Calculated properties

## appearance of Br⁺ from gaseous TeBr₄ under electron impact (co-products: TeBr₃ + 2 e⁻)
r2SCAN-D4//ωB97X-D3(BJ) results
remark: not checked against measurements
thermodynamic energy threshold E_thr at 0 K: 13.66 eV

## gas-phase dissociative electron attachment e⁻ + CF3CH=CHCF3 → CF3CHCH + CF3⁻, parent molecule: (E)-1,1,1,4,4,4-hexafluoro-2-butene
CCSD(T)//ωB97X-D3(BJ) results
remark: not checked against measurements
thermodynamic energy threshold E_thr at 0 K: 2.91 eV

## electron-induced dipolar dissociation of gaseous GaF₃(C₂H₄) into F⁻ and GaF₂(C₂H₄)⁺
B2GP-PLYP-D3(BJ)//ωB97X-D3(BJ) results
remark: not checked against measurements
thermodynamic energy threshold E_thr at 0 K: 9.55 eV

## gas-phase dissociative ionization e⁻ + FeCp(OH) → FeCp + OH⁺ + 2 e⁻
r2SCAN-D4//ωB97X-D3(BJ) results
remark: not checked against measurements; a ground state's spin is unsure
thermodynamic energy threshold E_thr at 0 K: 17.44 eV

## gas-phase dissociative ionization e⁻ + SiMe3(acac) → SiMe3 + acac⁺ (rearranged) + 2 e⁻, acac: acetylacetonato
r2SCAN-D4//ωB97X-D3(BJ) results
remark: not checked against measurements
thermodynamic energy threshold E_thr at 0 K: 12.37 eV

## the gas-phase dissociative electron attachment e⁻ + WOCl → WCl + O⁻
ωB97M-V//ωB97X-D3(BJ) results
remark: not checked against measurements
thermodynamic energy threshold E_thr at 0 K: 5.98 eV

## the gas-phase dissociative ionization e⁻ + BiI3 → BiI2⁺ + I + 2 e⁻
ωB97M-V//ωB97X-D3(BJ) results
remark: not checked against measurements
thermodynamic energy threshold E_thr at 0 K: 9.62 eV

## the gas-phase dissociative electron attachment e⁻ + InMe2(NHMe) → InMe(NHMe)⁻ + CH3
r2SCAN-D4//ωB97X-D3(BJ) results
remark: not checked against measurements
thermodynamic energy threshold E_thr at 0 K: 0.97 eV

## the gas-phase dissociative ionization e⁻ + SnH2(thf) → SnH(thf) + H⁺ + 2 e⁻, thf: tetrahydrofuran
r2SCAN-D4//ωB97X-D3(BJ) results
remark: not checked against measurements
thermodynamic energy threshold E_thr at 0 K: 16.30 eV

## gas-phase dissociative attachment (e + GeCl₂(NH₃) → NH₃ + GeCl₂⁻)
CCSD(T)//ωB97X-D3(BJ) results
remark: not checked against measurements
thermodynamic energy threshold E_thr at 0 K: -0.60 eV

## gas-phase ion-pair formation e⁻ + ZnEtCl → ZnEt⁺ + Cl⁻ + e⁻
CCSD(T)//ωB97X-D3(BJ) results
remark: not checked against measurements
thermodynamic energy threshold E_thr at 0 K: 8.14 eV

## gas-phase dissociative ionization e⁻ + SbMe3 → SbMe2⁺ + CH3 + 2 e⁻
r2SCAN-D4//ωB97X-D3(BJ) results
remark: not checked against measurements
thermodynamic energy threshold E_thr at 0 K: 9.89 eV

## e + SbBr₂(NH₂) → NH₂ + SbBr₂+ + 2e (dissociative ionization, gas phase)
CCSD(T)//ωB97X-D3(BJ) results
remark: not checked against measurements
thermodynamic energy threshold E_thr at 0 K: 10.89 eV

## gas-phase dissociative ionization e⁻ + AlH3(SMe2) → AlH2(SMe2)⁺ + H + 2 e⁻
ωB97M-V//ωB97X-D3(BJ) results
remark: not checked against measurements
thermodynamic energy threshold E_thr at 0 K: 9.12 eV

## the gas-phase ion-pair formation e⁻ + GaClBr2 → GaClBr⁺ + Br⁻ + e⁻
B2GP-PLYP-D3(BJ)//ωB97X-D3(BJ) results
remark: not checked against measurements
thermodynamic energy threshold E_thr at 0 K: 8.22 eV

## gas-phase dissociative electron attachment e⁻ + Ta(NtBu)(NMe2)3 → Ta(NMe2)3 + NtBu⁻
r2SCAN-D4//ωB97X-D3(BJ) results
remark: not checked against measurements
thermodynamic energy threshold E_thr at 0 K: 5.80 eV

## gas-phase dissociative ionization e⁻ + ZnHEt → ZnEt + H⁺ + 2 e⁻
ωB97M-V//ωB97X-D3(BJ) results
remark: not checked against measurements
thermodynamic energy threshold E_thr at 0 K: 16.79 eV

## electron-induced dipolar dissociation of gaseous PCl₂ into Cl⁻ and PCl⁺
B2GP-PLYP-D3(BJ)//ωB97X-D3(BJ) results
remark: not checked against measurements
thermodynamic energy threshold E_thr at 0 K: 8.88 eV

## gas-phase ion-pair formation e⁻ + ZrCl(OMe) → Zr(OMe)⁺ + Cl⁻ + e⁻
ωB97M-V//ωB97X-D3(BJ) results
remark: not checked against measurements; a ground state's spin is unsure
thermodynamic energy threshold E_thr at 0 K: 7.51 eV

## gas-phase dissociative ionization e⁻ + AcOnBu → CH3CH2CH2CHOC(O)CH3 + H⁺ + 2 e⁻, parent molecule: butyl acetate
PBE0-D3(BJ)//ωB97X-D3(BJ) results
thermodynamic energy threshold E_thr at 0 K: 17.59 eV

## the gas-phase dissociative ionization e⁻ + GeCl3(NMe2) → GeCl3⁺ + NMe2 + 2 e⁻
ωB97M-V//ωB97X-D3(BJ) results
remark: not checked against measurements
thermodynamic energy threshold E_thr at 0 K: 11.53 eV

## the gas-phase ion-pair formation e⁻ + FeCl(CO)2 → FeCl(CO)⁻ + CO⁺ + e⁻
B2GP-PLYP-D3(BJ)//ωB97X-D3(BJ) results
remark: not checked against measurements; a ground state's spin is unsure; spin-contaminated
thermodynamic energy threshold E_thr at 0 K: 13.48 eV

## gas-phase dissociative ionization e⁻ + InMe3(OH2) → InMe2(OH2)⁺ + CH3 + 2 e⁻
B2GP-PLYP-D3(BJ)//ωB97X-D3(BJ) results
remark: not checked against measurements
thermodynamic energy threshold E_thr at 0 K: 7.84 eV

## the gas-phase ion-pair formation e⁻ + GeH2(NH3) → GeH2⁻ + NH3⁺ + e⁻
PBE0-D3(BJ)//ωB97X-D3(BJ) results
remark: not checked against measurements
thermodynamic energy threshold E_thr at 0 K: 9.83 eV